DFT results

When Au2 Ga1 In1 Te4 (I-42m, #121) (using the Ag2InGaTe4 cell parameters) is calculated with DFT-HSE06, the calculated band gap is 0.0 eV.